Simulation summary

Formula  System  Method  Remark  Thermodynamic threshold (T = 0 K) [eV]
the gas-phase dissociative ionization e⁻ + BMe2(NHtBu) → BMe2 + NHtBu⁺ (rearranged) + 2 e⁻  -  CCSD(T)//ωB97X-D3(BJ)  not checked against measurements  10.58
the gas-phase dissociative ionization e⁻ + CoCp(chd) → CoCp + chd⁺ + 2 e⁻  chd: 1,3-cyclohexadiene  r²SCAN-D4//ωB97X-D3(BJ)  not checked against measurements  10.94
gas-phase ion-pair formation e⁻ + BMe2(NiPr2) → BMe2⁻ + NiPr2⁺ (rearranged) + e⁻  -  r²SCAN-D4//ωB97X-D3(BJ)  not checked against measurements  9.57
the gas-phase dissociative electron attachment e⁻ + MgPhCl → MgCl⁻ + Ph  -  ωB97M-V//ωB97X-D3(BJ)  not checked against measurements  1.55
gas-phase dissociative electron attachment e⁻ + La(NH2)(NEtMe)2 → La(NEtMe)2 + NH2⁻  -  ωB97M-V//ωB97X-D3(BJ)  not checked against measurements  3.45
gas-phase dissociative ionization e⁻ + guan → (CH3)2CHNCNCH(CH3)2 + NMe2⁺ (rearranged) + 2 e⁻  parent molecule: the neutral radical of the N,N'-diisopropyl-2-dimethylamidoguanidinato ligand  B2GP-PLYP-D3(BJ)//ωB97X-D3(BJ)  not checked against measurements  6.29
gas-phase dissociative ionization e⁻ + ZrCp(NMe2)3 → ZrCp(NMe2)2 + NMe2⁺ (rearranged) + 2 e⁻  -  r²SCAN-D4//ωB97X-D3(BJ)  not checked against measurements  9.32
gas-phase ion-pair formation e⁻ + Si(nBu)Cl3 → Si(nBu)Cl2⁺ + Cl⁻ + e⁻  -  CCSD(T)//ωB97X-D3(BJ)  not checked against measurements  8.08
gas-phase ion-pair formation e⁻ + Co(CO)(NO)(py) → Co(NO)(py)⁻ (rearranged) + CO⁺ + e⁻  py: pyridine  ωB97M-V//ωB97X-D3(BJ)  not checked against measurements; spin-contaminated  14.67
gas-phase ion-pair formation e⁻ + SbCl2(NEt2) → SbCl2⁻ + NEt2⁺ (rearranged) + e⁻  -  ωB97M-V//ωB97X-D3(BJ)  not checked against measurements; a ground state's spin is unsure  5.56